Simulation summary

At the DFT-PBEsol level, a Ti dopant on a W site (Ti_W) (site 1 of 7) in tantalum tungsten nitride (TaW7N8) [Pm] (1 in 14) shows an energy of substitution of -4.11 eV.